DFT results

Compound, Space group, Case, Functional, Remark, Result
LaMg₆In₂, "P4/mmm, #123", -, PBEsol+U, -, density of states N(E) averaged over approximately E_F ± 0.2 eV 0.416 states/eV per atom
Ba₂V₃O₉, "P2₁, #4", (001) plane strained biaxially by +1%, r2SCAN, without LO-TO splitting, maximum zone-center phonon frequency (no LO-TO splitting) 948 cm^-1
Mg₃Cu₂ZnO₆, "Pm, #6", -, rVV10, -, Cu-site bond length averaged over the 4 nearest neighbours 1.998 Å
Zn₅S₃Se₂, "R-3m, #166", -, r2SCAN, -, E_form -0.61 eV per atom
LaO₂, "C2/m, #12", -, LDA, without LO-TO splitting, maximum zone-center phonon frequency (no LO-TO splitting) 869 cm^-1
Al₂BP₂As, "P3m1, #156", "(0001) plane strained biaxially by +1%, remaining dimensions unchanged", r2SCAN, -, "E(ε) − E(0) 2.527 meV/atom; average in-plane normal stress (+ tensile, − compressive) 2.205 GPa"
Cd2Hg3STe4, Cm, -, PET-MAD-S 1.6+D3(BJ) (machine-learned potential), -, E_form -0.34 eV per atom
MoCuNi₂, "I4/mmm, #139", -, LAK, -, E_form 0.20 eV per atom